{"formula": "Zr2NbCN2", "sg": "P-3m1", "case": "on the lattice of Zr2VCN2", "xc": "r2SCAN meta-GGA", "density of states within about 0.2 eV of the Fermi level [states/eV per atom]": 0.280, "Drude plasma energy (mean over directions) [eV]": 6.117, "Drude plasma energy (in the basal plane) [eV]": 6.126, "Drude plasma energy (along c) [eV]": 6.100, "resistivity times mean free path, ρλ (mean over directions) [10⁻¹⁶ Ω m²]": 10.33, "resistivity times mean free path, ρλ (in the basal plane) [10⁻¹⁶ Ω m²]": 9.774}
{"formula": "marcasite-type RuTe₂", "sg": "#58", "xc": "DFT (PBEsol)", "shear modulus (Hill average) [GPa]": 73.15, "Young's modulus (Hill average) [GPa]": 183.3, "Poisson's ratio (Hill average)": 0.253, "longitudinal speed of sound in a polycrystal [km/s]": 5.054, "transverse speed of sound in a polycrystal [km/s]": 2.905}
{"formula": "Ta3Ni", "sg": "Pm-3m", "xc": "MACE-MPA-0 (machine-learned potential)", "volume [Å³/atom]": 15.9}
{"formula": "In₂AlP₂As", "sg": "#156", "xc": "DFT (PBEsol)", "hole mass (harmonic mean over directions) [m_e]": 0.161, "shear modulus (Hill average) [GPa]": 34.24, "Young's modulus (Hill average) [GPa]": 88.11, "elastic constant C11 [GPa]": 121.7, "elastic constant C12 [GPa]": 46.34}